Q: What does r²SCAN+D3(BJ) give for W2MoSeS3Te2 [Cm]?
A: The me* is 0.66 m₀.

Task: estimate the GGA-PBEsol result for monoclinic Ga4B2N4AsP [Cm, monoclinic] (remark: doubtful).
Answer: me* 0.21 m₀

Task: estimate the rMS-RPBEl result for cubic PbRhZrLi [F-43m, cubic].
Answer: me* 2.39 m₀

Q: What does GGA-PBEsol give for monoclinic ordered Ba0.5Sr0.5Nb2O6 [P2/m, monoclinic]?
A: The me* is 0.79 m₀.

Task: estimate the GGA-PBEsol result for Zr3PdPt3As4 [Cm].
Answer: me* 0.28 m₀

Q: What does AK13 give for orthorhombic Li2SiTeSe2 [Cmc21, orthorhombic] (remark: doubtful)?
A: The me* is 1.20 m₀.

Task: estimate the GGA-PBEsol result for tetragonal VY2AsO8 [I-4, tetragonal] (remark: doubtful).
Answer: me* 3.70 m₀

Task: estimate the GLLB-SC result for Janus SnSSe [P3m1, trigonal].
Answer: me* 0.39 m₀

Task: estimate the r²SCAN result for cubic ordered Li2Te0.75S0.25 [Pm-3m, cubic].
Answer: me* 0.34 m₀

Q: What does r²SCAN+D4 give for BaAgInP2 [C2/m]?
A: The me* is 0.16 m₀.

Q: What does r²SCAN give for tetragonal ordered Sr2Zn0.5Cd0.5Ge2OS6 [P-4, tetragonal]?
A: The me* is 0.29 m₀.

Q: What does rev-vdW-DF2 give for rhombohedral Bi2Te3 (remark: doubtful: the gap is so narrow that the bands may be inverted)?
A: The me* is 0.09 m₀.
When it is measured, the electron mass is 0.58 m_e (tetradymite, density-of-states).

Task: estimate the vdW-DF-C09 result for orthorhombic AgScBaS2Se [Cmcm, orthorhombic].
Answer: me* 0.87 m₀

Task: estimate the r²SCAN result for cubic Rh4Sc3YTe4 [P-43m, cubic].
Answer: me* 0.38 m₀

Q: What does LDA give for a nanosheet of monoclinic Sb2S3 [P21/m, monoclinic] (1-layer)?
A: The me* is 0.15 m₀.

Q: What does GGA-PBEsol give for LuScNb2O8 [P2]?
A: The me* is 1.98 m₀.